Relaxed structures from a DFT study of HCOO adsorbed on Mo(110) precovered with 5.3 I per nm²

They can include metastable forms and reference structures, such as a clean host or a free molecule. Learned potentials proposed many of the starting structures, and made any amorphous part.

A slab (CHI6Mo64O2), relaxed in rev-vdW-DF2 with the first 32 atoms held:
74
Lattice="10.9074 0 0 -3.6358 10.2836 0 0 0 22.5" pbc="T T F"
Mo 0 0 6
Mo 2.727 0 6
Mo 5.454 0 6
Mo 8.181 0 6
Mo -0.909 2.571 6
Mo 1.818 2.571 6
Mo 4.545 2.571 6
Mo 7.272 2.571 6
Mo -1.818 5.142 6
Mo 0.909 5.142 6
Mo 3.636 5.142 6
Mo 6.363 5.142 6
Mo -2.727 7.713 6
Mo 0 7.713 6
Mo 2.727 7.713 6
Mo 5.454 7.713 6
Mo 0.909 1.285 8.226
Mo 3.636 1.285 8.226
Mo 6.363 1.285 8.226
Mo 9.089 1.285 8.226
Mo 0 3.856 8.226
Mo 2.727 3.856 8.226
Mo 5.454 3.856 8.226
Mo 8.181 3.856 8.226
Mo -0.909 6.427 8.226
Mo 1.818 6.427 8.226
Mo 4.545 6.427 8.226
Mo 7.272 6.427 8.226
Mo -1.818 8.998 8.226
Mo 0.909 8.998 8.226
Mo 3.636 8.998 8.226
Mo 6.363 8.998 8.226
Mo 10.897 0.025 10.449
Mo 1.834 2.572 10.427
Mo 7.271 2.562 10.448
Mo 6.369 5.153 10.44
Mo 5.461 7.711 10.448
Mo -0.921 10.271 10.439
Mo 5.459 0.002 10.481
Mo 8.169 0.012 10.458
Mo -0.899 2.559 10.494
Mo 4.551 2.574 10.451
Mo -1.816 5.133 10.462
Mo 0.904 5.139 10.479
Mo 3.631 5.141 10.487
Mo -2.72 7.703 10.457
Mo -0.016 7.722 10.452
Mo 2.72 7.711 10.459
Mo 3.572 1.331 12.527
Mo -1.892 9.032 12.545
Mo 0.107 3.816 12.581
Mo 5.524 3.83 12.569
Mo 8.16 3.873 12.634
Mo 7.273 6.396 12.587
Mo 1.757 6.501 12.569
Mo 3.676 8.954 12.554
Mo 6.333 8.958 12.599
Mo 0.944 1.277 12.721
Mo 6.363 1.26 12.723
Mo 9.055 1.279 12.672
Mo 2.746 3.894 12.74
Mo -0.931 6.429 12.728
Mo 4.538 6.42 12.727
Mo 0.919 8.993 12.735
O 9.372 1.034 14.773
O 0.698 1.269 14.812
I 4.504 2.561 14.866
I -1.252 4.511 14.946
I 2.686 5.737 15.021
I 6.239 7.394 14.988
I -0.814 8.345 14.972
I 2.777 9.72 15.02
C 10.481 1.109 15.38
H 10.473 1.026 16.481

A slab (CHI6Mo64O2), relaxed in rev-vdW-DF2 with the first 32 atoms held:
74
Lattice="10.9074 0 0 -3.6358 10.2836 0 0 0 22.5" pbc="T T F"
Mo 0 0 6
Mo 2.727 0 6
Mo 5.454 0 6
Mo 8.181 0 6
Mo -0.909 2.571 6
Mo 1.818 2.571 6
Mo 4.545 2.571 6
Mo 7.272 2.571 6
Mo -1.818 5.142 6
Mo 0.909 5.142 6
Mo 3.636 5.142 6
Mo 6.363 5.142 6
Mo -2.727 7.713 6
Mo 0 7.713 6
Mo 2.727 7.713 6
Mo 5.454 7.713 6
Mo 0.909 1.285 8.226
Mo 3.636 1.285 8.226
Mo 6.363 1.285 8.226
Mo 9.089 1.285 8.226
Mo 0 3.856 8.226
Mo 2.727 3.856 8.226
Mo 5.454 3.856 8.226
Mo 8.181 3.856 8.226
Mo -0.909 6.427 8.226
Mo 1.818 6.427 8.226
Mo 4.545 6.427 8.226
Mo 7.272 6.427 8.226
Mo -1.818 8.998 8.226
Mo 0.909 8.998 8.226
Mo 3.636 8.998 8.226
Mo 6.363 8.998 8.226
Mo 4.544 2.575 10.449
Mo -1.81 5.13 10.442
Mo 6.37 5.154 10.411
Mo 2.718 7.722 10.437
Mo 5.452 7.715 10.448
Mo -0.917 10.268 10.44
Mo 5.46 0.001 10.477
Mo 8.188 0.006 10.48
Mo 10.891 0.014 10.473
Mo -0.903 2.562 10.499
Mo 1.82 2.59 10.464
Mo 7.287 2.563 10.454
Mo 0.915 5.134 10.48
Mo 3.622 5.135 10.457
Mo 0.001 7.708 10.466
Mo 8.167 7.713 10.457
Mo 5.476 3.824 12.546
Mo 3.601 1.296 12.56
Mo 8.103 3.909 12.586
Mo 1.845 6.411 12.606
Mo 7.316 6.388 12.59
Mo -0.927 6.467 12.616
Mo 4.541 6.456 12.597
Mo 3.641 8.926 12.562
Mo -1.869 9.027 12.575
Mo 6.369 1.235 12.67
Mo 0.972 1.271 12.677
Mo 9.077 1.258 12.724
Mo 0.026 3.871 12.672
Mo 2.742 3.857 12.727
Mo 0.897 8.99 12.725
Mo 6.362 8.991 12.692
O 9.687 0.086 14.541
O 0.794 1.058 14.834
I 4.418 2.697 14.885
I 8.985 3.236 15.05
I 1.51 5.026 15.014
I 6.01 6.971 14.985
I -0.882 8.105 14.985
I 2.677 9.702 15.008
C 10.721 0.399 15.254
H 10.718 0.051 16.302

A slab (CHI6Mo64O2), relaxed in rev-vdW-DF2 with the first 32 atoms held:
74
Lattice="10.9074 0 0 -3.6358 10.2836 0 0 0 22.5" pbc="T T F"
Mo 0 0 6
Mo 2.727 0 6
Mo 5.454 0 6
Mo 8.181 0 6
Mo -0.909 2.571 6
Mo 1.818 2.571 6
Mo 4.545 2.571 6
Mo 7.272 2.571 6
Mo -1.818 5.142 6
Mo 0.909 5.142 6
Mo 3.636 5.142 6
Mo 6.363 5.142 6
Mo -2.727 7.713 6
Mo 0 7.713 6
Mo 2.727 7.713 6
Mo 5.454 7.713 6
Mo 0.909 1.285 8.226
Mo 3.636 1.285 8.226
Mo 6.363 1.285 8.226
Mo 9.089 1.285 8.226
Mo 0 3.856 8.226
Mo 2.727 3.856 8.226
Mo 5.454 3.856 8.226
Mo 8.181 3.856 8.226
Mo -0.909 6.427 8.226
Mo 1.818 6.427 8.226
Mo 4.545 6.427 8.226
Mo 7.272 6.427 8.226
Mo -1.818 8.998 8.226
Mo 0.909 8.998 8.226
Mo 3.636 8.998 8.226
Mo 6.363 8.998 8.226
Mo -0.908 2.598 10.434
Mo 9.089 5.115 10.434
Mo -0.001 7.718 10.442
Mo 4.545 10.278 10.442
Mo 5.457 0.026 10.454
Mo 1.808 2.571 10.453
Mo 4.548 2.557 10.483
Mo 7.262 2.558 10.458
Mo 6.372 5.142 10.453
Mo 0.919 5.155 10.458
Mo 3.632 5.156 10.483
Mo 2.724 7.687 10.454
Mo 5.468 7.715 10.474
Mo 8.178 7.716 10.455
Mo -3.633 10.281 10.455
Mo -0.923 10.281 10.474
Mo 9.096 1.245 12.532
Mo -0.916 6.468 12.532
Mo 0.832 1.341 12.591
Mo 5.505 3.803 12.585
Mo 2.675 3.91 12.585
Mo 7.349 6.371 12.591
Mo 0.928 9.001 12.571
Mo 3.617 8.996 12.571
Mo 6.38 1.246 12.721
Mo 3.654 1.296 12.699
Mo 0.018 3.843 12.691
Mo 8.163 3.87 12.691
Mo 4.526 6.417 12.7
Mo 1.801 6.467 12.721
Mo -1.814 9.041 12.665
Mo 6.359 8.956 12.665
O 8.425 3.769 14.793
O -0.243 3.943 14.793
I 8.11 0.115 14.895
I 0.07 7.598 14.895
I 1.697 0.524 15.039
I 5.133 2.33 14.996
I 3.047 5.382 14.996
I 6.482 7.189 15.039
C -1.363 3.856 15.38
H -1.363 3.856 16.485

A slab (CHI6Mo64O2), relaxed in rev-vdW-DF2 with the first 32 atoms held:
74
Lattice="10.9074 0 0 -3.6358 10.2836 0 0 0 22.5" pbc="T T F"
Mo 0 0 6
Mo 2.727 0 6
Mo 5.454 0 6
Mo 8.181 0 6
Mo -0.909 2.571 6
Mo 1.818 2.571 6
Mo 4.545 2.571 6
Mo 7.272 2.571 6
Mo -1.818 5.142 6
Mo 0.909 5.142 6
Mo 3.636 5.142 6
Mo 6.363 5.142 6
Mo -2.727 7.713 6
Mo 0 7.713 6
Mo 2.727 7.713 6
Mo 5.454 7.713 6
Mo 0.909 1.285 8.226
Mo 3.636 1.285 8.226
Mo 6.363 1.285 8.226
Mo 9.089 1.285 8.226
Mo 0 3.856 8.226
Mo 2.727 3.856 8.226
Mo 5.454 3.856 8.226
Mo 8.181 3.856 8.226
Mo -0.909 6.427 8.226
Mo 1.818 6.427 8.226
Mo 4.545 6.427 8.226
Mo 7.272 6.427 8.226
Mo -1.818 8.998 8.226
Mo 0.909 8.998 8.226
Mo 3.636 8.998 8.226
Mo 6.363 8.998 8.226
Mo 0.009 0.014 10.422
Mo 0.907 5.144 10.447
Mo 3.639 5.116 10.44
Mo 2.751 7.713 10.445
Mo 8.163 7.718 10.429
Mo -0.904 10.279 10.444
Mo 8.165 0.007 10.469
Mo 1.815 2.57 10.477
Mo 4.542 2.572 10.476
Mo 7.258 2.585 10.451
Mo 9.995 2.568 10.462
Mo -1.817 5.15 10.474
Mo 6.373 5.144 10.473
Mo 0.004 7.714 10.456
Mo 5.448 7.716 10.498
Mo 1.827 10.272 10.494
Mo 0.942 1.256 12.571
Mo 6.365 1.291 12.594
Mo 9.079 1.323 12.632
Mo 8.199 3.838 12.566
Mo 2.683 3.877 12.569
Mo 1.798 6.407 12.598
Mo 4.518 6.377 12.574
Mo -1 6.46 12.575
Mo 0.982 8.946 12.587
Mo -1.796 9.029 12.576
Mo 6.365 9.047 12.571
Mo 3.615 1.276 12.74
Mo -0.003 3.85 12.745
Mo 5.467 3.864 12.741
Mo 7.264 6.448 12.773
Mo 3.665 8.926 12.882
O 6.651 7.85 14.3
O 4.332 7.514 14.409
C 5.408 8.332 14.573
I 0.386 5.75 14.935
I -0.465 9.601 14.944
I -0.278 1.937 14.979
I 3.77 3.129 14.982
I 7.28 4.67 15.032
I 6.827 0.445 15.179
H 5.374 8.96 15.473

A slab (CHI6Mo64O2), relaxed in rev-vdW-DF2 with the first 32 atoms held:
74
Lattice="10.9074 0 0 -3.6358 10.2836 0 0 0 22.5" pbc="T T F"
Mo 0 0 6
Mo 2.727 0 6
Mo 5.454 0 6
Mo 8.181 0 6
Mo -0.909 2.571 6
Mo 1.818 2.571 6
Mo 4.545 2.571 6
Mo 7.272 2.571 6
Mo -1.818 5.142 6
Mo 0.909 5.142 6
Mo 3.636 5.142 6
Mo 6.363 5.142 6
Mo -2.727 7.713 6
Mo 0 7.713 6
Mo 2.727 7.713 6
Mo 5.454 7.713 6
Mo 0.909 1.285 8.226
Mo 3.636 1.285 8.226
Mo 6.363 1.285 8.226
Mo 9.089 1.285 8.226
Mo 0 3.856 8.226
Mo 2.727 3.856 8.226
Mo 5.454 3.856 8.226
Mo 8.181 3.856 8.226
Mo -0.909 6.427 8.226
Mo 1.818 6.427 8.226
Mo 4.545 6.427 8.226
Mo 7.272 6.427 8.226
Mo -1.818 8.998 8.226
Mo 0.909 8.998 8.226
Mo 3.636 8.998 8.226
Mo 6.363 8.998 8.226
Mo 5.457 0.007 10.449
Mo 1.818 2.596 10.435
Mo 7.285 2.555 10.394
Mo 9.08 5.133 10.441
Mo 5.437 7.714 10.449
Mo 2.732 0.013 10.473
Mo -0.899 2.551 10.469
Mo 4.536 2.577 10.468
Mo 0.908 5.146 10.466
Mo 3.647 5.137 10.459
Mo 6.352 5.147 10.468
Mo -2.722 7.726 10.494
Mo 0.003 7.709 10.465
Mo 2.722 7.711 10.472
Mo -3.616 10.271 10.496
Mo 4.573 10.278 10.485
Mo 5.545 3.78 12.518
Mo 6.395 1.241 12.649
Mo 3.605 1.312 12.585
Mo 9.004 1.359 12.607
Mo 8.224 3.811 12.644
Mo -0.035 3.896 12.559
Mo 1.86 6.396 12.56
Mo 7.201 6.437 12.551
Mo 3.603 9.012 12.561
Mo 0.973 1.299 12.723
Mo 2.709 3.835 12.728
Mo -0.93 6.387 12.733
Mo 4.53 6.429 12.745
Mo -1.776 8.944 12.659
Mo 0.874 9.02 12.731
Mo 6.329 8.888 12.78
O 10.307 0.456 14.069
O -2.97 8.868 14.362
C -2.966 10.238 14.482
I 4.474 4.548 14.928
I 4.912 0.679 14.988
I 0.986 3.225 15.029
I 8.246 5.428 14.954
I 0.725 7.185 14.96
I 4.597 8.313 15.054
H 0.973 0.303 15.48
